Computed values

[DFT-r2SCAN] B₃LiMg (R3̄m, #166): cell volume per atom = 11 Å^3/atom